Computed values

When diamond (Fd-3m) with Bi on 0.781% of the C sites (1.4×10²¹ cm⁻³) (periodic array of neutral dopants, at the undoped r2SCAN lattice, no spin-orbit coupling) is calculated with LAK on r2SCAN geometries (remark: not checked against measurements; its carriers are neither clearly free nor bound), the shift on doping of the lowest level into which the valence band edge splits (minority spin) is -0.708 eV, the spectral weight of the lowest level into which the valence band edge splits (minority spin) is 24 %, the shift on doping of the second-lowest level into which the valence band edge splits (minority spin) is 0.266 eV and the spectral weight of the second-lowest level into which the valence band edge splits (minority spin) is 72 %. When H_O-doped Zn2SnO4 (P4122) at 3.12% site fraction, 1.5×10²¹ H/cm³ (neutral dopants in a periodic supercell, site with 3 Zn and 1 Sn neighbours, lattice fixed at the undoped host's r2SCAN values, site symmetry 1, without spin-orbit coupling) is calculated with r2SCAN (remark: not checked against measurements), the shift on doping of the lowest level into which the valence band edge splits is -0.062 eV, the spectral weight of the lowest level into which the valence band edge splits is 23 %, the shift on doping of the second-lowest level into which the valence band edge splits is 0.012 eV and the spectral weight of the second-lowest level into which the valence band edge splits is 53 %. When GaP:Cd (F-43m, N_Cd = 7.7×10²⁰ cm⁻³, 3.12% of Ga sites) (periodically doped with neutral impurities, r2SCAN cell parameters from before doping, excluding SOC) is calculated with r2SCAN (remark: not checked against measurements), the shift on doping of the lowest level into which the valence band edge splits is -0.666 eV, the spectral weight of the lowest level into which the valence band edge splits is 7 %, the shift on doping of the second-lowest level into which the valence band edge splits is 0.126 eV and the spectral weight of the second-lowest level into which the valence band edge splits is 91 %. When V-substituted SiGe (F-43m, Si-site dopant fraction 6.25%, dopant concentration 1.5×10²¹ cm⁻³) (ordered alloy, neutral dopants in a periodic supercell, undoped r2SCAN lattice parameters, without SOC) is calculated with HSE06 on r2SCAN geometries (remark: not checked against measurements; its carriers are neither clearly free nor bound; the valence band edge is ill-defined), the shift on doping of the lowest level into which the valence band edge splits (majority spin) is -0.304 eV, the spectral weight of the lowest level into which the valence band edge splits (majority spin) is 80 %, the shift on doping of the second-lowest level into which the valence band edge splits (majority spin) is 2.126 eV and the spectral weight of the second-lowest level into which the valence band edge splits (majority spin) is 12 %. We ran LAK on r2SCAN geometries on SnO2 (P42/mnm) with S on 1.04% of the O sites (5.7×10²⁰ cm⁻³) (periodic array of neutral dopants, at the undoped r2SCAN lattice, site symmetry m, no spin-orbit coupling) (remark: not checked against measurements; another form is close in energy, and other methods may prefer it) and found that its shift on doping of the lowest level into which the valence band edge splits is -0.054 eV, its spectral weight of the lowest level into which the valence band edge splits is 83 %, its shift on doping of the second-lowest level into which the valence band edge splits is 0.319 eV and its spectral weight of the second-lowest level into which the valence band edge splits is 13 %. We ran TASK on r2SCAN+rVV10 geometries on HfS2:As (space group P-3m1) with As substituting 2.08% of S, [As_S] = 6.2×10²⁰ cm⁻³ (layered crystal in bulk form, neutral dopant superlattice, r2SCAN+rVV10 cell parameters of the undoped host, SOC excluded) (remark: not checked against measurements; the valence band edge is ill-defined) and found that its shift on doping of the lowest level into which the valence band edge splits (minority spin) is -0.116 eV, its spectral weight of the lowest level into which the valence band edge splits (minority spin) is 61 %, its shift on doping of the second-lowest level into which the valence band edge splits (minority spin) is 0.144 eV, its spectral weight of the second-lowest level into which the valence band edge splits (minority spin) is 12 %, its shift on doping of the third-lowest level into which the valence band edge splits (minority spin) is 0.912 eV and its spectral weight of the third-lowest level into which the valence band edge splits (minority spin) is 19 %. When SiGe (F-43m) with a substitutional cadmium concentration of 1.5×10²¹ cm⁻³ (6.25% of the silicon sublattice) (ordered alloy, neutral dopants in a periodic supercell, undoped r2SCAN lattice parameters, without SOC) is calculated with r2SCAN (remark: not checked against measurements), the shift on doping of the lowest level into which the valence band edge splits is -0.738 eV, the spectral weight of the lowest level into which the valence band edge splits is 25 %, the shift on doping of the second-lowest level into which the valence band edge splits is 0.506 eV and the spectral weight of the second-lowest level into which the valence band edge splits is 71 %. When β-Ga2O3 (C2/m) with 4.17% Se occupancy of the Ga sublattice (N_Se = 1.6×10²¹ cm⁻³) (neutral dopants periodically arranged on Cs sites with 4-fold oxygen coordination, undoped lattice constants from r2SCAN, SOC omitted) is calculated with r2SCAN (remark: not checked against measurements; another form is close in energy, and other methods may prefer it), the shift on doping of the lowest level into which the valence band edge splits (majority spin) is -0.073 eV, the spectral weight of the lowest level into which the valence band edge splits (majority spin) is 9 %, the shift on doping of the second-lowest level into which the valence band edge splits (majority spin) is 0.021 eV and the spectral weight of the second-lowest level into which the valence band edge splits (majority spin) is 74 %. We ran r2SCAN on InGaZnO4 (R3m) containing 1.4×10²¹ cm⁻³ of Mn_Ga defects (11.1% of Ga sites) (layered Ga/Zn ordering, periodically repeated neutral impurities, r2SCAN lattice of the pure host crystal, spin-orbit coupling not included) (remark: not checked against measurements; the valence band edge is ill-defined) and found that its shift on doping of the lowest level into which the valence band edge splits (majority spin) is -0.303 eV, its spectral weight of the lowest level into which the valence band edge splits (majority spin) is 10 %, its shift on doping of the second-lowest level into which the valence band edge splits (majority spin) is -0.001 eV, its spectral weight of the second-lowest level into which the valence band edge splits (majority spin) is 61 %, its shift on doping of the third-lowest level into which the valence band edge splits (majority spin) is 0.217 eV and its spectral weight of the third-lowest level into which the valence band edge splits (majority spin) is 25 %. When BAs:Mg (F-43m, N_Mg = 5.7×10²⁰ cm⁻³, 1.56% of B sites) (periodically doped with neutral impurities, r2SCAN cell parameters from before doping, excluding SOC) is calculated with TASK on r2SCAN geometries (remark: not checked against measurements), the shift on doping of the lowest level into which the valence band edge splits is -0.642 eV, the spectral weight of the lowest level into which the valence band edge splits is 16 %, the shift on doping of the second-lowest level into which the valence band edge splits is 0.170 eV and the spectral weight of the second-lowest level into which the valence band edge splits is 82 %. We ran TASK on r2SCAN geometries on Tl-substituted 4H-SiC (P63mc, dopant concentration 7.6×10²⁰ cm⁻³, 1.56% of C positions) (periodic supercell, dopant charge state q = 0, h site next to 4 Si, undoped r2SCAN cell parameters, site point group 3m, SOC not included) (remark: not checked against measurements; another form is close in energy, and other methods may prefer it) and found that its shift on doping of the lowest level into which the valence band edge splits (majority spin) is -0.122 eV, its spectral weight of the lowest level into which the valence band edge splits (majority spin) is 86 %, its shift on doping of the second-lowest level into which the valence band edge splits (majority spin) is 1.668 eV and its spectral weight of the second-lowest level into which the valence band edge splits (majority spin) is 9 %.